Computed values

LAK on r2SCAN geometries run on amorphous In2O3, O atom (neighbours In at 2.04 Å (which has 5 O), In at 2.06 Å (6 O), In at 2.07 Å (5 O); 2.57 Å from the defect) at an O vacancy holding one H (charge +1; as H on metal; the missing O was bonded to 4 In; nearest metals In at 2.1 Å, In at 2.1 Å, In at 2.4 Å, In at 2.5 Å and In at 3.5 Å) (remark: such values missed their lab check; a learned potential made the glass) finished: NQCC C_Q for ¹⁷O = 5.12 MHz, electric-field-gradient (EFG) asymmetry η = 0.31
LAK on r2SCAN geometries run on amorphous In-Ga-Zn oxide (In:Ga:Zn = 3:2:1), O atom (bonded to 3 Ga; 3.52 Å from the defect) at an O vacancy holding two H (charge +2; as one H on metal and a hydroxyl; the missing O was bonded to 1 In, 1 Ga and 1 Zn; nearest metals Zn at 1.9 Å, Ga at 1.9 Å, In at 2.3 Å, Ga at 3.3 Å and In at 3.7 Å) (remark: such values missed their lab check; a learned potential made the glass) finished: NQCC C_Q for ¹⁷O = 5.57 MHz
r2SCAN run on amorphous In-Ga oxide (In:Ga = 1:5), O atom (bonded to 1 In and 2 Ga; 2.89 Å from the defect) at an O vacancy holding two H (charge 0; as two H on metals; the missing O was bonded to 3 Ga; nearest metals Ga at 1.9 Å, Ga at 2.0 Å, Ga at 2.1 Å, Ga at 3.7 Å and Ga at 3.9 Å) (remark: such values missed their lab check; a learned potential made the glass) finished: NQCC C_Q for ¹⁷O = 7.01 MHz, electric-field-gradient (EFG) asymmetry η = 0.60
LAK on r2SCAN geometries run on amorphous Ga-Zn oxide (Ga:Zn = 2:1), O atom (bonded to 1 Ga and 3 Zn; 2.74 Å from the defect) at an O vacancy holding two H (charge 0; as two H on metals; the missing O was bonded to 2 Ga and 2 Zn; nearest metals Ga at 2.2 Å, Ga at 2.4 Å, Zn at 2.5 Å, Zn at 2.6 Å and Ga at 3.6 Å) (remark: such values missed their lab check; a learned potential made the glass) finished: NQCC C_Q for ¹⁷O = -2.18 MHz
r2SCAN run on amorphous In-Zn-O with In:Zn = 1:2, O atom (bonded to 4 In; 2.75 Å from the defect) at interstitial H (charge -1; as a hydroxyl; nearest metals Zn at 2.3 Å, Zn at 2.5 Å, In at 2.6 Å, In at 2.6 Å and In at 2.8 Å) (remark: such values missed their lab check; a learned potential made the glass; it may ionize in a larger cell; metals trap two of the electrons, and in HSE06 such forms are almost never as stable as charge +1; includes a lasting rearrangement of the glass; the sign means little, as η is near 1) finished: NQCC C_Q for ¹⁷O = -1.20 MHz, electric-field-gradient (EFG) asymmetry η = 0.97
r2SCAN run on amorphous oxide with a metal composition of In:Ga:Zn = 10:1:1, O atom (bonded to 3 In and 1 Ga; 3.15 Å from the defect) at interstitial H (charge -1; as a hydroxyl; nearest metals In at 2.6 Å, In at 2.6 Å, In at 2.8 Å, In at 2.9 Å and Zn at 2.9 Å) (remark: such values missed their lab check; a learned potential made the glass; metals trap two of the electrons, and in HSE06 such forms are almost never as stable as charge +1; includes a lasting rearrangement of the glass) finished: NQCC C_Q for ¹⁷O = -3.07 MHz, electric-field-gradient (EFG) asymmetry η = 0.63
LAK on r2SCAN geometries run on amorphous In-Ga-O with In:Ga = 1:2, O atom (bonded to 3 In and 1 Ga; 3.72 Å from the defect) at an O vacancy holding one H (charge +1; as H on metal; the missing O was bonded to 3 Ga; nearest metals Ga at 1.9 Å, Ga at 2.3 Å, Ga at 2.7 Å, Ga at 2.9 Å and Ga at 2.9 Å) (remark: such values missed their lab check; a learned potential made the glass; the sign means little, as η is near 1) finished: NQCC C_Q for ¹⁷O = 1.61 MHz
LAK on r2SCAN geometries run on amorphous In-Ga-O with In:Ga = 1:1, O atom (bonded to 2 In and 1 Ga; 3.95 Å from the defect) at an O vacancy holding one H (charge -1; as H on metal; the missing O was bonded to 2 In and 2 Ga; nearest metals Ga at 1.9 Å, In at 2.1 Å, In at 2.2 Å, Ga at 2.3 Å and Ga at 3.6 Å) (remark: such values missed their lab check; a learned potential made the glass; metals trap two of the electrons, and in HSE06 such forms are almost never as stable as charge +1) finished: NQCC C_Q for ¹⁷O = 3.10 MHz
HSE06 on r2SCAN geometries run on amorphous In-Zn-O with In:Zn = 1:3, O atom (bonded to 3 Zn; 2.87 Å from the defect) at interstitial H (charge -1; as a hydroxyl; nearest metals Zn at 2.4 Å, Zn at 2.9 Å, In at 2.9 Å, Zn at 2.9 Å and In at 3.0 Å) (remark: such values missed their lab check; a learned potential made the glass; it may ionize in a larger cell; metals trap two of the electrons, and in HSE06 such forms are almost never as stable as charge +1; includes a lasting rearrangement of the glass) finished: NQCC C_Q for ¹⁷O = 4.56 MHz
LAK on r2SCAN geometries run on amorphous Ga2O3, O atom (bonded to 3 Ga; 3.04 Å from the defect) at an O vacancy (charge 0; the missing O was bonded to 3 Ga; nearest metals Ga at 1.4 Å, Ga at 1.5 Å, Ga at 2.3 Å, Ga at 3.3 Å and Ga at 3.3 Å) (remark: such values missed their lab check; a learned potential made the glass) finished: NQCC C_Q for ¹⁷O = 5.18 MHz
LAK on r2SCAN geometries run on amorphous In-Zn-O with In:Zn = 2:1, O atom (bonded to 3 In and 1 Zn; 3.31 Å from the defect) at an O vacancy with one H 2.5 Å away (charge -1; as H on metal; the missing O was bonded to 4 In; the metals nearest to the vacant site are In at 1.6 Å, In at 1.9 Å, In at 2.4 Å, In at 2.6 Å and Zn at 3.6 Å) (remark: such values missed their lab check; a learned potential made the glass; it may ionize in a larger cell; metals trap two of the electrons, and in HSE06 such forms are almost never as stable as charge +1) finished: NQCC C_Q for ¹⁷O = 1.74 MHz
HSE06 on r2SCAN geometries run on amorphous oxide with a metal composition of In:Ga:Zn = 1:3:2, O atom (bonded to 1 Ga and 2 Zn at 1.80 to 1.97 Å), defect-free, melt-quenched sample 8 (remark: such values missed their lab check; a learned potential made the glass) finished: NQCC C_Q for ¹⁷O = 5.10 MHz
HSE06 on r2SCAN geometries run on amorphous In-Zn oxide (In:Zn = 5:1), O atom (bonded to 3 In; 3.96 Å from the defect) at an O vacancy (charge +2; the missing O was bonded to 4 In; nearest metals In at 2.2 Å, In at 2.2 Å, In at 2.4 Å, In at 2.4 Å and In at 3.0 Å) (remark: such values missed their lab check; a learned potential made the glass) finished: NQCC C_Q for ¹⁷O = 6.34 MHz
HSE06 on r2SCAN geometries run on InGaZnO₄ (amorphous, quench rate = 3 K/ps), O atom (of a hydroxyl; neighbours Ga at 1.89 Å (which has 4 O), Zn at 2.03 Å (4 O), Zn at 2.13 Å (5 O); H at 1.018 Å; 1.02 Å from the defect) at interstitial H (charge +1; as a hydroxyl; nearest metals Ga at 2.2 Å, Zn at 2.4 Å, Zn at 2.4 Å, Zn at 2.5 Å and In at 2.7 Å) (remark: such values missed their lab check; a learned potential made the glass; the sign means little, as η is near 1) finished: NQCC C_Q for ¹⁷O = 3.88 MHz, electric-field-gradient (EFG) asymmetry η = 0.87
r2SCAN run on amorphous In-Ga-Zn oxide (In:Ga:Zn = 5:1:3), O atom (bonded to 2 In, 1 Ga and 1 Zn; to 1 In, 1 Ga and 1 Zn without the defect; 2.15 Å from the defect) at interstitial H (charge -1; as a hydroxyl; nearest metals Zn at 2.6 Å, Zn at 2.6 Å, In at 2.6 Å, In at 2.6 Å and Ga at 2.7 Å) (remark: such values missed their lab check; a learned potential made the glass; metals trap two of the electrons, and in HSE06 such forms are almost never as stable as charge +1; includes a lasting rearrangement of the glass; the sign means little, as η is near 1) finished: NQCC C_Q for ¹⁷O = -2.91 MHz, electric-field-gradient (EFG) asymmetry η = 0.90
LAK on r2SCAN geometries run on amorphous In-Ga-O with In:Ga = 2:1, O atom (bonded to 3 In and 1 Ga; 3.71 Å from the defect) at an O vacancy holding one H (charge -1; as H on metal; the missing O was bonded to 1 In and 2 Ga; nearest metals Ga at 1.7 Å, Ga at 1.9 Å, In at 1.9 Å, In at 3.2 Å and In at 3.3 Å) (remark: such values missed their lab check; a learned potential made the glass; it may ionize in a larger cell; metals trap two of the electrons, and in HSE06 such forms are almost never as stable as charge +1; the sign means little, as η is near 1) finished: NQCC C_Q for ¹⁷O = -2.18 MHz
r2SCAN run on amorphous In-Zn-O with In:Zn = 1:5, O atom (bonded to 2 In and 2 Zn; to 2 In and 1 Zn without the defect; 2.39 Å from the defect) at interstitial H (charge -1; as H on metal; nearest metals Zn at 1.7 Å, In at 1.9 Å, In at 2.8 Å, Zn at 2.8 Å and Zn at 2.9 Å) (remark: such values missed their lab check; a learned potential made the glass; usually not the lowest form at this charge) finished: NQCC C_Q for ¹⁷O = -4.60 MHz, electric-field-gradient (EFG) asymmetry η = 0.82
r2SCAN run on amorphous In-Ga oxide (In:Ga = 3:1), O atom (bonded to 3 In and 1 Ga at 1.92 to 2.23 Å), defect-free, quenched sample 6 (remark: such values missed their lab check; a learned potential made the glass; the sign means little, as η is near 1) finished: NQCC C_Q for ¹⁷O = 1.61 MHz, electric-field-gradient (EFG) asymmetry η = 0.90
LAK on r2SCAN geometries run on amorphous oxide with a metal composition of In:Ga:Zn = 1:2:1, O atom (bonded to 1 In, 1 Ga and 1 Zn; 3.54 Å from the defect) at interstitial H (charge -1; as H on metal; nearest metals Ga at 1.6 Å, Zn at 2.2 Å, Zn at 2.6 Å, Ga at 3.1 Å and Ga at 3.2 Å) (remark: such values missed their lab check; a learned potential made the glass; usually not the lowest form at this charge; includes a lasting rearrangement of the glass) finished: NQCC C_Q for ¹⁷O = 5.71 MHz
HSE06 on r2SCAN geometries run on amorphous In-Zn-O with In:Zn = 1:1, O atom (bonded to 3 In and 1 Zn at 1.89 to 2.23 Å), defect-free, melt-quenched sample 5 (remark: such values missed their lab check; a learned potential made the glass) finished: NQCC C_Q for ¹⁷O = -2.29 MHz
HSE06 on r2SCAN geometries run on amorphous Ga-Zn-O with Ga:Zn = 1:2, O atom (bonded to 2 Ga and 2 Zn at 1.86 to 2.24 Å), defect-free, melt-quenched sample 4 (remark: such values missed their lab check; a learned potential made the glass) finished: NQCC C_Q for ¹⁷O = -3.73 MHz
r2SCAN run on amorphous oxide with a metal composition of In:Ga:Zn = 1:4:1, O atom (bonded to 2 Ga and 1 Zn; 3.77 Å from the defect) at an O vacancy holding two H (charge +2; as one H on metal and a hydroxyl; the missing O was bonded to 2 Ga and 1 Zn; nearest metals Ga at 1.9 Å, Ga at 2.2 Å, Zn at 2.6 Å, Ga at 3.0 Å and Ga at 3.6 Å) (remark: such values missed their lab check; a learned potential made the glass) finished: NQCC C_Q for ¹⁷O = 5.34 MHz, electric-field-gradient (EFG) asymmetry η = 0.36
HSE06 on r2SCAN geometries run on amorphous oxide with a metal composition of In:Ga:Zn = 2:1:3, O atom (bonded to 1 In, 2 Ga and 1 Zn at 1.93 to 2.18 Å), defect-free, melt-quenched sample 4 (remark: such values missed their lab check; a learned potential made the glass) finished: NQCC C_Q for ¹⁷O = -2.23 MHz
HSE06 on r2SCAN geometries run on amorphous oxide with a metal composition of In:Ga:Zn = 1:1:2, O atom (bonded to 1 In, 1 Ga and 1 Zn; 2.88 Å from the defect) at two interstitial H from a split H2 (charge 0; as one H on metal and a hydroxyl; the metals nearest to either H are Zn at 1.6 Å, Zn at 2.5 Å, In at 2.6 Å, In at 2.6 Å and In at 2.8 Å) (remark: such values missed their lab check; a learned potential made the glass) finished: NQCC C_Q for ¹⁷O = 5.97 MHz
r2SCAN run on amorphous Ga-Zn-O with Ga:Zn = 1:1, O atom (bonded to 3 Ga; 2.60 Å from the defect) at an O vacancy holding two H (charge +2; as one H on metal and a hydroxyl; the missing O was bonded to 2 Ga and 1 Zn; nearest metals Ga at 1.7 Å, Ga at 1.9 Å, Zn at 2.3 Å, Zn at 2.7 Å and Ga at 3.4 Å) (remark: such values missed their lab check; a learned potential made the glass) finished: NQCC C_Q for ¹⁷O = 4.47 MHz, electric-field-gradient (EFG) asymmetry η = 0.42
HSE06 on r2SCAN geometries run on amorphous oxide with a metal composition of In:Ga:Zn = 2:3:1, O atom (bonded to 1 In, 2 Ga and 1 Zn at 1.89 to 2.18 Å), defect-free, melt-quenched sample 7 (remark: such values missed their lab check; a learned potential made the glass; the sign means little, as η is near 1) finished: NQCC C_Q for ¹⁷O = 2.19 MHz
r2SCAN run on amorphous oxide with a metal composition of In:Ga:Zn = 3:1:1, O atom (bonded to 1 In, 1 Ga and 1 Zn; 3.45 Å from the defect) at interstitial H (charge -1; as H on metal; nearest metals Zn at 1.6 Å, In at 2.0 Å, In at 2.7 Å, Ga at 3.1 Å and In at 3.4 Å) (remark: such values missed their lab check; a learned potential made the glass; usually not the lowest form at this charge) finished: NQCC C_Q for ¹⁷O = 5.33 MHz, electric-field-gradient (EFG) asymmetry η = 0.39
HSE06 on r2SCAN geometries run on amorphous oxide with a metal composition of In:Ga:Zn = 5:1:6, O atom (bonded to 2 In, 1 Ga and 1 Zn; 3.09 Å from the defect) at an O vacancy (charge +2; the missing O was bonded to 3 In and 1 Ga; nearest metals In at 2.4 Å, In at 2.5 Å, Ga at 2.6 Å, In at 2.8 Å and Zn at 3.4 Å) (remark: such values missed their lab check; a learned potential made the glass; the sign means little, as η is near 1) finished: NQCC C_Q for ¹⁷O = 3.47 MHz
r2SCAN run on amorphous Ga-Zn-O with Ga:Zn = 5:1, O atom (bonded to 2 Ga and 1 Zn; 3.55 Å from the defect) at an O vacancy holding two H (charge +2; as one H on metal and a hydroxyl; the missing O was bonded to 3 Ga; nearest metals Ga at 1.9 Å, Ga at 2.0 Å, Ga at 2.1 Å, Zn at 3.0 Å and Ga at 3.1 Å) (remark: such values missed their lab check; a learned potential made the glass; the sign means little, as η is near 1) finished: NQCC C_Q for ¹⁷O = 4.55 MHz, electric-field-gradient (EFG) asymmetry η = 0.96